Computed values

PBEsol run on trigonal Sn2AuPd (space group P-3m1, no. 164) finished: volume = 21 Å³ per atom
r2SCAN+SOC run on monoclinic Al3InAs3Sb (space group Cm, no. 8) (remark: doubtful: it includes the strain energy of another functional's geometry) finished: formation energy = -0.5 eV per atom
SevenNet-l3i5 (machine-learned potential) run on cubic NiO (space group Fm-3m, no. 225), (001) face, 8.4-Å-thick slab (remark: not the ground state) finished: surface energy = 1.3 J/m²
PBE run on cubic ordered Sn0.125Ge0.875 (space group P-43m, no. 215), neutral Ge-site vacancy (VGe) (next to 4 Ge), supercell size: 32 atoms finished: mean outward shift of the defect site's first shell of neighbours = -0.338 Å, largest shift of a host atom = 0.438 Å
PBE run on Sr2TiSnO6 (space group I4/m) finished: formation energy = -2.7 eV per atom
LDA run on hexagonal MoP (space group P-6m2, no. 187) finished: density of states within about 0.2 eV of the Fermi level = 0.382 states/eV per atom, mean Fermi velocity = 6.339 10⁵ m/s
PBE+D3(BJ) run on monoclinic NbOI2 (space group C2, no. 5) finished: mean spacing of the layers = 7.292 Å
r2SCAN run on CdBr2, In substituting for Cd in a sheet, 1 in 12 finished: substitution energy = 1.1 eV
WC run on monoclinic SnZn2SiO6 (space group P21/c, no. 14) finished: calculated widest gap near the Fermi level = 2.050 eV, calculated gap between filled and empty levels = 2.050 eV
MACE-MPA-0 (machine-learned potential) run on wurtzite GaAs, Sc on the Ga site (ScGa), 1 out of 24 finished: substitution energy = -0.5 eV
PW91 run on orthorhombic SrSi6 (space group Cmcm, no. 63) finished: volume = 20 Å³ per atom
PBE+D3(BJ) run on trigonal Se (space group P3121, no. 152), substitutional I atom (ISe), 1 out of 27 finished: substitution energy = 0.6 eV
rVV10 run on TlBi (space group F-43m), (110) surface, 9.7 Å film (remark: doubtful: it includes the strain energy of another functional's geometry) finished: surface energy = 0.3 J/m²
PBEsol run on hexagonal Nb2TaN3 (space group P-6m2, no. 187), neutral Nb-on-Ta antisite defect (NbTa), 24-atom supercell, referenced to the pure elements finished: formation energy = 0.0 eV
PBEsol run on monoclinic Ni2CoB3 (space group C2/m, no. 12) (remark: doubtful: it includes the strain energy of another functional's geometry) finished: formation energy = -0.4 eV per atom
rSCAN run on orthorhombic TaTiSi4 (space group F222, no. 22) finished: density of states within about 0.2 eV of the Fermi level = 0.247 states/eV per atom
LDA run on tetragonal ordered CuI0.5Cl0.5 (space group P-4m2, no. 115) (remark: doubtful: the cell and its end members may not have kept one structure) finished: energy of mixing from CuI and CuCl in the F-43m structure = 30.21 meV/atom
PBEsol run on monoclinic PdNi2Sb4 (space group C2/m, no. 12), (001) face, 5.3-Å-thick slab finished: surface energy = 0.4 J/m²
r2SCAN run on 1T-TiSSe (space group P3m1), sheet, 4 layers finished: work function = 5.6 eV
SCAN run on Al, thin (111)-oriented layer, approximately 9 Å thick finished: work function = 4.0 eV
PBE run on Mg3P2O8 (space group R-3m) (remark: doubtful) finished: hole mass (harmonic mean over directions) = 2.362 m_e
PBE run on Mg2CaI6, neutral Mg-site vacancy (VMg) in a sheet, supercell size: 27 atoms finished: calculated widest gap near the Fermi level = 2.011 eV, calculated gap between filled and empty levels = 1.129 eV
r2SCAN run on GeSi3O8 (space group Cmmm), Al substituting for Ge, 1 in 4 finished: substitution energy = -2.4 eV
PBE run on tetragonal NiPtCo (space group P4/nmm, no. 129) finished: density of states within about 0.4 eV of the Fermi level = 1.224 states/eV per atom, spin polarisation near the Fermi level = -53.04 %, largest spin moment on one atom = 1.810 μB
PBEsol run on Ba2CuO3 (space group Immm), (001) surface, 19.5 Å film (remark: doubtful) finished: density of states within about 0.2 eV of the Fermi level = 0.112 states/eV per atom
SevenNet-0 (machine-learned potential) run on rhombohedral Al2CTe (space group R3m, no. 160) finished: elastic constant C44 = 10.82 GPa
MACE-MPA-0+D3(BJ) (machine-learned potential) run on monoclinic SnSi2O6 (space group C2, no. 5) finished: energy of mixing from SiO2 and SnO2 in the P3121 structure = 4.905 meV/atom
PBE run on trigonal NiCo2Si6 (space group P-3m1, no. 164), neutral N in an interstitial position (N_i), 36-atom supercell, referenced to the pure elements (remark: doubtful) finished: formation energy = 1.8 eV
PBEsol run on Na2CdSiO4 (space group C2221), Ge substituting for Si, 1 in 4 finished: calculated widest gap near the Fermi level = 2.338 eV, calculated gap between filled and empty levels = 2.338 eV
r2SCAN+rVV10 run on orthorhombic WTi (space group Cmmm, no. 65), (010) face, 6.8-Å-thick slab finished: density of states within about 0.2 eV of the Fermi level = 1.487 states/eV per atom
WC run on cubic BiPb (space group Fm-3m, no. 225), (001) face, 16.0-Å-thick slab finished: calculated band gap = 0.0 eV
PET-OMat-S (machine-learned potential) run on Zr3CN2 (space group P-3m1), neutral N vacancy, 24-atom cell, from the pure elements finished: formation energy = 3.3 eV